DFT results

TiBiS2 (P-6m2), lattice fixed to that of TiBiSe2
functional: DFT-PBEsol
net magnetic moment μ: 0.16 μB per atom

LiCuS (Cmcm)
functional: AFQMC
cohesive energy: 3.528 eV atom⁻¹

Zn3Al (C2/m), (010) in-plane biaxial strain of -1%
functional: HISS
remark: doubtful: the k-mesh, or the interpolation on it, may be too coarse
atomic volume: 15.5 Å3/atom

lithium hexachlorohafnate (R-3), -1% axial strain in the [11-20] direction
functional: PET-OMat-S+D3(BJ) (machine-learned potential)
remark: without LO-TO splitting
top zone-centre optical mode: 333 cm^-1

Sn4MgS5 (R-3m)
functional: DFT-r2SCAN
crystal density: 4.702 g/cm³
average distance from each atom to its closest neighbor: 2.831 angstrom
unit-cell parameter a: 4.021 angstrom
lattice constant c: 49.89 angstrom
average distance from the Sn site to its 6 nearest neighbors: 2.897 angstrom

CaSn2Sb (P4/mmm), (001) plane strained biaxially by -4.5%, remaining dimensions unchanged
functional: r²SCAN+D3(BJ)
DOS within ~0.2 eV of E_F: 0.444 states/eV per atom
⟨σ_∥⟩ (tension positive): -7.169 GPa

Fr2NbOF5 (I4mm)
functional: DFT-PBEsol
C33: 19.75 GPa
C44: 4.74 GPa
polycrystalline Poisson's ratio ν (Hill average): 0.348
longitudinal sound speed in the polycrystalline material: 1.955 km/s
aggregate shear-wave velocity V_S: 0.943 km/s
Debye temperature from elastic constants: 111.7 K

B2NP (P-4m2), (110) in-plane biaxial strain of +1.2%
functional: GFN1-xTB (tight binding)
theoretical band gap: 2.38 eV